First-principles data

LaRuIn₅ [P4/mmm] was studied in r2SCAN meta-GGA, where its crystal density equals 7.96 g/cm^3, its energy relative to the most stable decomposition products equals 3 meV atom⁻¹, its E_coh equals 3.61 eV per atom and its electronic density of states at the Fermi level N(E_F) equals 0.37 per eV per atom.
Mg3Ti9O20 [Cm] was studied in r2SCAN meta-GGA, where its net spin moment equals 0.06 μB/atom.